Computed values

LDA run on trigonal Li₂SrSe₂ in P-3m1, (11-20)-oriented surface, 6.4 Å thick film (remark: doubtful: it includes the strain energy of another functional's geometry) finished: E_surf = 0.68 J/m^2
LDA run on monoclinic Ag₃Al in C2/c, (001)-oriented surface, 9.4 Å thick film (remark: doubtful: it includes the strain energy of another functional's geometry) finished: E_surf = 1.14 J/m^2